Calculated properties

| compound | symmetry | case | functional | remark | result |
|---|---|---|---|---|---|
| a-SiO₂ functionalized with OH at 4.1 groups/nm² | - | C atom (in C8H20HfN2; bonded to 2 H, N and C; one of 4 alike) of the adsorbed product of the step O-H* + O-Hf(NEt2)3* → (O)2Hf(NEt2)2* + HNEt2 (earlier: Hf(NEt2)4 binds at O-H and loses NEt2 as HNEt2), areal coverage of 0.69 per square nanometer | PBEsol ΔSCF on r²SCAN+rVV10 geometries | not checked against measurements; one small patch, and a learned potential made the glass; the surface is metastable, as it has a lower form; the product may have lower forms | core-level C 1s binding-energy shift (relative to C bonded to 2 H, N and C in gaseous Hf(NEt2)4, a mean over 8 such atoms) -0.13 eV |
| amorphous In-Ga oxide (In:Ga = 1:5) | - | O atom (bonded to 1 In and 2 Ga; 3.29 Å from the defect) at an O vacancy (charge 0; the missing O was bonded to 3 Ga; nearest metals Ga at 1.5 Å, Ga at 1.6 Å, Ga at 2.1 Å, Ga at 3.3 Å and Ga at 3.4 Å) | r2SCAN | such values missed their lab check; a learned potential made the glass | ¹⁷O quadrupole coupling C_Q (eQV_zz/h) 5.16 MHz; asymmetry η_Q of the quadrupole coupling tensor 0.26 |
| amorphous Ga-Zn oxide (Ga:Zn = 1:5) | - | O atom (of a hydroxyl; neighbours Zn at 2.01 Å (which has 4 O), Zn at 2.03 Å (3 O), Zn at 2.06 Å (4 O); H at 0.980 Å; 0.98 Å from the defect) at interstitial H (charge -1; as a hydroxyl; nearest metals Zn at 2.4 Å, Zn at 2.5 Å, Zn at 2.5 Å, Zn at 2.6 Å and Ga at 2.8 Å) | r2SCAN | such values missed their lab check; a learned potential made the glass; metals trap two of the electrons, and in HSE06 such forms are almost never as stable as charge +1; includes a lasting rearrangement of the glass | ¹⁷O quadrupole coupling C_Q (eQV_zz/h) -5.06 MHz; asymmetry η_Q of the quadrupole coupling tensor 0.10 |
| alpha-aluminum(III) oxide | #167 | complex of a C substitutional on O and a C substitutional on O, charge 0, spin 1, about C1 symmetry, nucleus: Al with 5 O at 1.86 to 2.02 Å and 1 C at 2.05 Å, 2.95 Å from the atom with the most spin | HSE06 | the isotropic part lacks core polarization | ²⁷Al principal hyperfine constant A_ii (smallest in magnitude) 87.0 MHz; intermediate-magnitude principal value of the ²⁷Al hyperfine tensor 87.5 MHz; largest-magnitude principal component of A(²⁷Al) 106 MHz |
| hydroxylated monoclinic HfO₂(1̄11) surface (2.3 terminal OH/nm², 2.3 bridging OH/nm²) | - | C atom (in C8H19N2OW; bonded to N and 3 C; one of 2 alike) of the adsorbed product of the step O-W(NtBu)2(NMe2)* + H2O → O-W(NtBu)2(OH)* + HNMe2 (earlier: W(NtBu)2(NMe2)2 binds at O-H and loses NMe2 as HNMe2), areal coverage of 0.76 per square nanometer | HSE06 ΔSCF on r²SCAN+rVV10 geometries | its lab check passed, but had no case like this; the product may have lower forms | binding energy E_b of the carbon 1s level with respect to the vacuum level of the surface without adsorbates (calibrated to one measured line) 291.07 eV |
| rutile tin(IV) oxide | - | Ca substitutional on Sn, overall spin moment 2 μB when the defect charge is +2, 3 μB when it is +1, metastable arrangement when it is +2 | DD-r²SCAN | may be a broken-symmetry spin state; the spin is unsure; from an extrapolated curve; such barriers missed their lab check, and real ones can be far lower | classical thermal barrier for hole capture from the 1D configuration-coordinate model, starting charge state +1 0.08 eV; Marcus hole-capture barrier, q = +1 0.09 eV |
| intermediate of the gas-phase oxidative addition MoHCp(CO)2 + H2 → MoH3Cp(CO)2 | - | spin singlet, original and newly formed bonds coexisting | ωB97X-D3(BJ) | - | length of the H-H bond cleaved in the reaction 0.89 angstrom; Mayer index for the H–H bond that undergoes scission 0.59; Mo–H distance for the shorter bond formed in the reaction 1.79 angstrom; MBO of the shorter Mo–H bond formed by the reaction 0.37; Mo-H distance, longer of the reaction's new bonds 1.81 angstrom; Mayer BO of the longer Mo-H bond created by the reaction 0.33 |
| zinc-blende gallium monoarsenide | - | Te substitutional on As, lowest-energy configuration for each charge state | DD-r²SCAN | - | relaxation volume for q = +1, E_F at the VBM 13.8 Å³; defect relaxation volume in charge state +1 at E_F = E_CBM 32.0 Å³; dE_f/dε_∥ ((001) biaxial strain, tension positive, charge state +1, E_F = E_VBM) -74 meV/%; dE^f/dε under [110] uniaxial tension, charge state +1, E_F = E_V -36 meV/% |
| interstitial O₂ in amorphous Ga-Zn-O (Ga:Zn = 2:1) | - | void-adjacent site whose q = 0 configuration is triplet O₂ with neither O metal-bound | r2SCAN | a learned potential made the glass; not checked against measurements, and a related check on crystals missed; one site in one model | effective U of the defect -0.43 eV |
| indium zinc oxide (amorphous, 1 In per 5 Zn) | - | O atom (bonded to 4 Zn; 2.96 Å from the defect) at an O vacancy holding one H (charge +1; as H on metal; the missing O was bonded to 2 In and 1 Zn; nearest metals Zn at 2.0 Å, In at 2.1 Å, In at 2.5 Å, Zn at 2.8 Å and Zn at 3.2 Å) | r2SCAN | such values missed their lab check; a learned potential made the glass | ¹⁷O quadrupole coupling C_Q (eQV_zz/h) -2.45 MHz; asymmetry η_Q of the quadrupole coupling tensor 0.79 |
| β-trisilicon tetranitride | - | P interstitial, charge state +2, 1 unpaired electron, free-carrier scattering neglected, defect concentration 1×10²⁰ cm⁻³, directionally averaged | HSE06 (partly with r²SCAN force constants) + T-matrix and Boltzmann transport | the same calculation in r2SCAN missed its lab check on dopants that give free carriers; the defect's scattering is probably a little low; leaves out scattering by the defect's spin or reorientation; this method makes the pure crystal's conductivity far too high | lattice thermal conductivity (LTC) at T = 200 K 146 W/m·K; lattice thermal conductivity (LTC) at T = 400 K 79.5 W/m·K; lattice thermal conductivity (LTC) at T = 600 K 55.7 W/m·K |
| monoclinic zirconium(IV) oxide | - | complex of a Si substitutional on Zr and a native O interstitial, q = -2, 3-coordinate O site, point group C1 | PBEsol at r²SCAN's lattice | - | average Si–O bond length (4 bonds of the defect Si, 72-site supercell, single k-point) 1.667 angstrom; average O–Zr bond length (2 bonds of the defect O, 72-site supercell, single k-point) 2.089 angstrom |
| decomposition of adsorbed Al(N(CH₃)₂)F to surface-bound Al(N(CH₃)₂) and an adsorbed fluorine atom on the Al/Ru-terminated (110) surface of RuAl | - | - | rev-vdW-DF2 | this method puts whole depositions too far uphill | reaction energy with each species adsorbed separately 0.95 eV |
| near-interface V_O–Cl defect in the o-HfO₂(100)/a-SiO₂ stack | - | depth into orthorhombic HfO₂ from interface 1: 0.3 Å | TASK | one site in one model; the passivant doesn't stay bonded at the defect; includes a wider rearrangement of the stack; its depth differs with its charge; the same calculation in HSE06 missed its lab check | position of the +3/+1 level above the valence-band top of orthorhombic HfO₂ 0.98 eV |
| amorphous La2Si2O7 | - | reaction La-O + HCl → La-Cl + H-O of one molecule with one La-O bond, at one 2.43 Å bond picked for a low transition state, with the attacked La bonded to 9 O, and the leaving O to 1 Si and 2 La at angles of 103° and 110° to the bond | PBE0-D3(BJ) on r²SCAN+rVV10 geometries | a learned potential made the glass | calculated E_g (Γ point, unreacted cell without the molecule) 6.68 eV |
| (Zn, Sn)-codoped w-GaN with Zn on 16.7% and Sn on 16.7% of cation sites | - | no applied stress, one quasirandom Ga₃₂Zn₈Sn₈N₄₈ supercell, lowest-energy route found for polarity inversion of 48 f.u., path unconstrained | r²SCAN+rVV10 | not checked against measurements | polarization switching barrier 99.4 meV per formula unit |